{"compound": "the reaction CH3CHNHCH3* → CH3CNHCH3* + H* on Ru(0001)", "method": "harmonic transition-state theory on rev-vdW-DF2", "remark": "this method missed its lab check on barriers", "log10 kf(200 °C) in s⁻¹": 10.9, "log10 kf(300 °C) in s⁻¹": 11.3, "log10 kf(400 °C) in s⁻¹": 11.6, "log10 of the backward rate constant in site⁻¹ s⁻¹ at 300 °C and unit coverages": 7.7}
{"compound": "CH₂ + O → CH + OH reaction with all species adsorbed on Mo(321)", "method": "harmonic transition-state theory on optB88-vdW//rev-vdW-DF2", "remark": "the same calculation in rev-vdW-DF2 missed its lab check on barriers", "common logarithm of the rate constant of the forward reaction in s⁻¹ per site, at 200 °C and unit coverages": 2.8, "common logarithm of the rate constant of the forward reaction in s⁻¹ per site, at 300 °C and unit coverages": 4.5, "common logarithm of the rate constant of the forward reaction in s⁻¹ per site, at 400 °C and unit coverages": 5.7, "log10 of the backward rate constant in site⁻¹ s⁻¹ at 300 °C and unit coverages": 5.6}
{"compound": "the reaction Al(N(CH3)2)2(iPr-amd)* → Al(N(CH3)2)(iPr-amd)* + N(CH3)2* on Al/Ni-terminated NiAl(110)", "system": "iPr-amd: N,N'-diisopropylacetamidinate", "method": "harmonic transition-state theory on RPBE//rev-vdW-DF2", "remark": "the reactant is unbound in this method, so this means little", "log10 kf(200 °C) in s⁻¹": 8.0, "log10 kf(300 °C) in s⁻¹": 8.7, "log10 kf(400 °C) in s⁻¹": 9.2}
{"compound": "reaction WH2Cp2* + H* → WHCp2* + H2* on W(110)", "method": "harmonic transition-state theory on rev-vdW-DF2", "remark": "this method missed its lab check on barriers; the barrier may be far too high, as the path may not begin at the reactant's lowest pose", "common logarithm of the rate constant of the forward reaction in s⁻¹ per site, at 200 °C and unit coverages": -43.6, "common logarithm of the rate constant of the forward reaction in s⁻¹ per site, at 300 °C and unit coverages": -33.3, "common logarithm of the rate constant of the forward reaction in s⁻¹ per site, at 400 °C and unit coverages": -26.0, "log10 of the backward rate constant in site⁻¹ s⁻¹ at 300 °C and unit coverages": -27.0}
{"compound": "CCHCHCHC(C)O + O → CCHCHCC(C)O + OH reaction with all species adsorbed on Ir(211)", "method": "harmonic transition-state theory on optB88-vdW//rev-vdW-DF2", "remark": "the same calculation in rev-vdW-DF2 missed its lab check on barriers", "common logarithm of the rate constant of the forward reaction in s⁻¹ per site, at 200 °C and unit coverages": -3.9, "common logarithm of the rate constant of the forward reaction in s⁻¹ per site, at 300 °C and unit coverages": -0.9, "common logarithm of the rate constant of the forward reaction in s⁻¹ per site, at 400 °C and unit coverages": 1.3, "log10 of the backward rate constant in site⁻¹ s⁻¹ at 300 °C and unit coverages": 0.4}
{"compound": "reaction NiCp(NO)* + O* → Ni(cyclo[CCHCHCHCH])(NO)* + OH* on Ni(111)", "method": "harmonic transition-state theory on rev-vdW-DF2", "remark": "this method missed its lab check on barriers", "common logarithm of the rate constant of the forward reaction in s⁻¹ per site, at 200 °C and unit coverages": 1.5, "common logarithm of the rate constant of the forward reaction in s⁻¹ per site, at 300 °C and unit coverages": 3.4, "common logarithm of the rate constant of the forward reaction in s⁻¹ per site, at 400 °C and unit coverages": 4.8}
{"compound": "reaction Mo(N(CH3)2)2* → Mo(CH3NCH2)(N(CH3)2)* + H* on Si-terminated tetragonal MoSi2(112)", "method": "harmonic transition-state theory on rev-vdW-DF2", "remark": "this method missed its lab check on barriers; the barrier may be too low, as DFT didn't follow the whole path", "log10 kf(200 °C) in s⁻¹": 7.1, "log10 kf(300 °C) in s⁻¹": 8.1, "log10 kf(400 °C) in s⁻¹": 8.8, "log10 of the backward rate constant in site⁻¹ s⁻¹ at 300 °C and unit coverages": 8.1}
{"compound": "the reaction MoCp2(NH)* + H* → MoCp(NH)* + CpH* on Mo/N-terminated β-Mo2N(001)", "method": "harmonic transition-state theory on optB88-vdW//rev-vdW-DF2", "remark": "the same calculation in rev-vdW-DF2 missed its lab check on barriers; the program warned about an electronic state; a lower path, on which other bonds change too, may exist", "common logarithm of the rate constant of the forward reaction in s⁻¹ per site, at 200 °C and unit coverages": -1.2, "common logarithm of the rate constant of the forward reaction in s⁻¹ per site, at 300 °C and unit coverages": 1.4, "common logarithm of the rate constant of the forward reaction in s⁻¹ per site, at 400 °C and unit coverages": 3.3}
{"compound": "bond scission of adsorbed SiHOH that gives OH* and SiH* on the Si-terminated (110) surface of Mo₃Si", "method": "harmonic transition-state theory on r²SCAN+rVV10//rev-vdW-DF2", "remark": "the same calculation in rev-vdW-DF2 missed its lab check on barriers", "log10 kf(200 °C) in s⁻¹": 6.8, "log10 kf(300 °C) in s⁻¹": 7.8, "log10 kf(400 °C) in s⁻¹": 8.5, "log10 of the backward rate constant in site⁻¹ s⁻¹ at 300 °C and unit coverages": 9.9}
{"compound": "SiH₂Cl₂* ⟶ SiH₂Cl* + Cl* dissociation on the mixed Ru/Si-terminated (110) facet of RuSi (CsCl type)", "method": "harmonic transition-state theory on rev-vdW-DF2", "remark": "this method missed its lab check on barriers; it probably has a faster way to split", "log10 kf(200 °C) in s⁻¹": 3.0, "log10 kf(300 °C) in s⁻¹": 4.7, "log10 kf(400 °C) in s⁻¹": 5.9, "log10 of the backward rate constant in site⁻¹ s⁻¹ at 300 °C and unit coverages": 6.8, "log10 of the reaction probability per gas-surface collision at 300 °C": 0.0}
{"compound": "CHCO* → CHC* + O* on Rh(111) precovered with 6.0 CH₃C/nm²", "system": "1.01 nm² surface supercell", "method": "harmonic transition-state theory on r²SCAN+rVV10//rev-vdW-DF2", "remark": "the same calculation in rev-vdW-DF2 missed its lab check on clean surfaces' barriers; the slab's lower magnetic state isn't used", "log10 kf(200 °C) in s⁻¹": -11.9, "log10 kf(300 °C) in s⁻¹": -7.6, "log10 kf(400 °C) in s⁻¹": -4.6, "log10 of the backward rate constant in site⁻¹ s⁻¹ at 300 °C and unit coverages": -0.8}
{"compound": "reaction N₂H₄* + Br* → NH₂NH* + HBr* on the N/Ti-terminated TiN(100) surface", "method": "harmonic transition-state theory on r²SCAN+rVV10//rev-vdW-DF2", "remark": "the same calculation in rev-vdW-DF2 missed its lab check on barriers; freeing the products takes more than this barrier; a lower minimum lies just before the saddle; only an estimate, as no saddle converged; a reactant or product has no intact minimum", "common logarithm of the rate constant of the forward reaction in s⁻¹ per site, at 200 °C and unit coverages": -1.7, "common logarithm of the rate constant of the forward reaction in s⁻¹ per site, at 300 °C and unit coverages": 1.1, "common logarithm of the rate constant of the forward reaction in s⁻¹ per site, at 400 °C and unit coverages": 3.0}
{"compound": "step in which adsorbed TiBr₄ and adsorbed AlI₂ react to give adsorbed AlBrI₂ and adsorbed TiBr₃ on Al-terminated Al₃Ti(110)", "method": "harmonic transition-state theory on optB88-vdW//rev-vdW-DF2", "remark": "the same calculation in rev-vdW-DF2 missed its lab check on barriers; the program warned about an electronic state; further bonds break past the saddle", "common logarithm of the rate constant of the forward reaction in s⁻¹ per site, at 200 °C and unit coverages": 9.8, "common logarithm of the rate constant of the forward reaction in s⁻¹ per site, at 300 °C and unit coverages": 10.3, "common logarithm of the rate constant of the forward reaction in s⁻¹ per site, at 400 °C and unit coverages": 10.7, "log10 of the backward rate constant in site⁻¹ s⁻¹ at 300 °C and unit coverages": 10.8}
{"compound": "CHCCHO(ads) → CHCCH(ads) + O(ads) on the Cu(111) surface", "method": "harmonic transition-state theory on rev-vdW-DF2", "remark": "this method missed its lab check on barriers", "log10 kf(200 °C) in s⁻¹": -4.6, "log10 kf(300 °C) in s⁻¹": -1.4, "log10 kf(400 °C) in s⁻¹": 0.8, "log10 of the backward rate constant in site⁻¹ s⁻¹ at 300 °C and unit coverages": 5.1, "log10 of the reaction probability per gas-surface collision at 300 °C": -4.5}
{"compound": "cyclo[C(CH₃)(SiCl₃)CHCHCHCH]* → cyclo[C(CH₃)(SiCl₂)CHCHCHCH]* + Cl* on Si-terminated PtSi(011) (b < a < c)", "method": "harmonic transition-state theory on optB88-vdW//rev-vdW-DF2", "remark": "the same calculation in rev-vdW-DF2 missed its lab check on barriers", "log10 kf(200 °C) in s⁻¹": 1.0, "log10 kf(300 °C) in s⁻¹": 3.3, "log10 kf(400 °C) in s⁻¹": 4.8, "log10 of the backward rate constant in site⁻¹ s⁻¹ at 300 °C and unit coverages": -8.9, "log10 of the reaction probability per gas-surface collision at 300 °C": -0.7}
{"compound": "elementary step SiCl₂I* + * → SiCl₂* + I* on NiSi₂(111) with Si termination", "method": "harmonic transition-state theory on r²SCAN+rVV10//rev-vdW-DF2", "remark": "the same calculation in rev-vdW-DF2 missed its lab check on barriers", "log10 kf(200 °C) in s⁻¹": 3.8, "log10 kf(300 °C) in s⁻¹": 5.3, "log10 kf(400 °C) in s⁻¹": 6.4, "log10 of the backward rate constant in site⁻¹ s⁻¹ at 300 °C and unit coverages": 5.2}
{"compound": "Al(CH₃)Cl₂ dissociation into AlCl₂ and CH₃ on the Al-terminated (110) surface of γ-TiAl", "method": "harmonic transition-state theory on r²SCAN+rVV10//rev-vdW-DF2", "remark": "the same calculation in rev-vdW-DF2 missed its lab check on barriers; the slab's lower magnetic state isn't used", "log10 kf(200 °C) in s⁻¹": 8.2, "log10 kf(300 °C) in s⁻¹": 8.9, "log10 kf(400 °C) in s⁻¹": 9.4, "log10 of the backward rate constant in site⁻¹ s⁻¹ at 300 °C and unit coverages": 11.4, "log10 of the reaction probability per gas-surface collision at 300 °C": 0.0}
{"compound": "the reaction cyclo[CH2CH2CHCHCH]* → CpH* + H* on Si-terminated C54-TiSi2(111)", "method": "harmonic transition-state theory on RPBE//rev-vdW-DF2", "log10 kf(200 °C) in s⁻¹": 6.1, "log10 kf(300 °C) in s⁻¹": 7.3, "log10 kf(400 °C) in s⁻¹": 8.1, "log10 of the backward rate constant in site⁻¹ s⁻¹ at 300 °C and unit coverages": 10.4}
{"compound": "the reaction SiCl3CH3* → CH3* + SiCl3* on Ni-terminated δ-Ni2Si(100) (axes b < a < c)", "method": "harmonic transition-state theory on rev-vdW-DF2", "remark": "this method missed its lab check on barriers", "log10 kf(200 °C) in s⁻¹": 4.1, "log10 kf(300 °C) in s⁻¹": 5.5, "log10 kf(400 °C) in s⁻¹": 6.5, "log10 of the backward rate constant in site⁻¹ s⁻¹ at 300 °C and unit coverages": 3.4, "log10 of the reaction probability per gas-surface collision at 300 °C": -2.4}
{"compound": "reaction Ir(acac)* + H* → Ir* + Hacac* on Al/Ir-terminated IrAl(110)", "system": "Hacac: acetylacetone (enol), acac: acetylacetonate", "method": "harmonic transition-state theory on rev-vdW-DF2", "remark": "this method missed its lab check on barriers", "common logarithm of the rate constant of the forward reaction in s⁻¹ per site, at 200 °C and unit coverages": -4.6, "common logarithm of the rate constant of the forward reaction in s⁻¹ per site, at 300 °C and unit coverages": -1.6, "common logarithm of the rate constant of the forward reaction in s⁻¹ per site, at 400 °C and unit coverages": 0.6, "log10 of the backward rate constant in site⁻¹ s⁻¹ at 300 °C and unit coverages": 5.9}
{"compound": "reaction Al(C2H5)* → Al* + C2H5* on Al-terminated Al3Ta(110)", "method": "harmonic transition-state theory on RPBE//rev-vdW-DF2", "log10 kf(200 °C) in s⁻¹": 6.4, "log10 kf(300 °C) in s⁻¹": 7.4, "log10 kf(400 °C) in s⁻¹": 8.2, "log10 of the backward rate constant in site⁻¹ s⁻¹ at 300 °C and unit coverages": 6.7}
{"compound": "SiH₄* + Cl* → SiH₃* + HCl* on Si-terminated RhSi(011) (MnP-type, b < a < c)", "method": "harmonic transition-state theory on RPBE//rev-vdW-DF2", "common logarithm of the rate constant of the forward reaction in s⁻¹ per site, at 200 °C and unit coverages": -0.9, "common logarithm of the rate constant of the forward reaction in s⁻¹ per site, at 300 °C and unit coverages": 1.6, "common logarithm of the rate constant of the forward reaction in s⁻¹ per site, at 400 °C and unit coverages": 3.4, "log10 of the backward rate constant in site⁻¹ s⁻¹ at 300 °C and unit coverages": 4.3}
{"compound": "CH₃OH* dissociation to CH₃O* + H* on Si-terminated IrSi(011) (cell axes ordered b < a < c)", "method": "harmonic transition-state theory on RPBE//rev-vdW-DF2", "log10 kf(200 °C) in s⁻¹": 11.2, "log10 kf(300 °C) in s⁻¹": 11.4, "log10 kf(400 °C) in s⁻¹": 11.6, "log10 of the backward rate constant in site⁻¹ s⁻¹ at 300 °C and unit coverages": 3.4, "log10 of the reaction probability per gas-surface collision at 300 °C": -2.1}
{"compound": "CHNH* → CNH* + H* on Si-terminated HfSi(210) (b < c < a)", "method": "harmonic transition-state theory on r²SCAN+rVV10//rev-vdW-DF2", "remark": "the same calculation in rev-vdW-DF2 missed its lab check on barriers", "log10 kf(200 °C) in s⁻¹": 5.6, "log10 kf(300 °C) in s⁻¹": 7.1, "log10 kf(400 °C) in s⁻¹": 8.1, "log10 of the backward rate constant in site⁻¹ s⁻¹ at 300 °C and unit coverages": 9.6}
{"compound": "C₂H₆(ads) → 2 CH₃(ads) on HfN(100) with Hf/N termination", "method": "harmonic transition-state theory on RPBE//rev-vdW-DF2", "remark": "the program warned about an electronic state; the reactant is unbound in this method, so this means little", "log10 kf(200 °C) in s⁻¹": -13.1, "log10 kf(300 °C) in s⁻¹": -8.7, "log10 kf(400 °C) in s⁻¹": -5.6}
{"compound": "the reaction CH2CNCH2* → CH2CNCH* + H* on Al-terminated RuAl(100)", "method": "harmonic transition-state theory on rev-vdW-DF2", "remark": "this method missed its lab check on barriers; the barrier may be too low, as DFT didn't follow the whole path", "log10 kf(200 °C) in s⁻¹": -3.6, "log10 kf(300 °C) in s⁻¹": -0.6, "log10 kf(400 °C) in s⁻¹": 1.5, "log10 of the backward rate constant in site⁻¹ s⁻¹ at 300 °C and unit coverages": 6.2}
{"compound": "SiH₂OCH₃* → CH₃O* + SiH₂* on the Si-terminated ZrSi₂(021) surface (c < a < b)", "method": "harmonic transition-state theory on rev-vdW-DF2", "remark": "this method missed its lab check on barriers", "log10 kf(200 °C) in s⁻¹": 5.5, "log10 kf(300 °C) in s⁻¹": 6.7, "log10 kf(400 °C) in s⁻¹": 7.6, "log10 of the backward rate constant in site⁻¹ s⁻¹ at 300 °C and unit coverages": 2.7}
{"compound": "CH₃CH₂CH₂CH₂(ads) → CH₃CH₂CH₂CH(ads) + H(ads) on the Pt(111) surface", "method": "harmonic transition-state theory on rev-vdW-DF2", "remark": "this method missed its lab check on barriers", "log10 kf(200 °C) in s⁻¹": 6.4, "log10 kf(300 °C) in s⁻¹": 7.6, "log10 kf(400 °C) in s⁻¹": 8.4, "log10 of the backward rate constant in site⁻¹ s⁻¹ at 300 °C and unit coverages": 6.6}
{"compound": "dissociation of adsorbed CNH₂ to adsorbed CNH and H on Sc/Si-terminated ScSi(010) (unit cell with c < a < b)", "method": "harmonic transition-state theory on rev-vdW-DF2", "remark": "this method missed its lab check on barriers; the program warned about an electronic state", "log10 kf(200 °C) in s⁻¹": 6.1, "log10 kf(300 °C) in s⁻¹": 7.5, "log10 kf(400 °C) in s⁻¹": 8.4}
{"compound": "loss of one H atom from adsorbed CH₂NH₂ to the Al/Rh-terminated RhAl(110) surface, leaving CHNH₂* and H*", "method": "harmonic transition-state theory on r²SCAN+rVV10//rev-vdW-DF2", "remark": "the same calculation in rev-vdW-DF2 missed its lab check on barriers", "log10 kf(200 °C) in s⁻¹": 7.9, "log10 kf(300 °C) in s⁻¹": 8.7, "log10 kf(400 °C) in s⁻¹": 9.3, "log10 of the backward rate constant in site⁻¹ s⁻¹ at 300 °C and unit coverages": 6.8}
{"compound": "reaction ScBr* → Sc* + Br* on Al/Sc-terminated Al3Sc(111) precovered with 13.8 Al per nm²", "system": "1.16 nm² surface supercell", "method": "harmonic transition-state theory on RPBE//rev-vdW-DF2", "log10 kf(200 °C) in s⁻¹": -4.0, "log10 kf(300 °C) in s⁻¹": -1.2, "log10 kf(400 °C) in s⁻¹": 0.8, "log10 of the backward rate constant in site⁻¹ s⁻¹ at 300 °C and unit coverages": 11.7}
{"compound": "loss of one H atom from adsorbed CH₃CH₂CH₂CH₂ to the Ni/Si-terminated NiSi(111) surface, leaving CH₃CH₂CH₂CH* and H*", "method": "harmonic transition-state theory on RPBE//rev-vdW-DF2", "remark": "the barrier may be too low, as DFT didn't follow the whole path", "log10 kf(200 °C) in s⁻¹": -0.8, "log10 kf(300 °C) in s⁻¹": 1.6, "log10 kf(400 °C) in s⁻¹": 3.3, "log10 of the backward rate constant in site⁻¹ s⁻¹ at 300 °C and unit coverages": 2.9}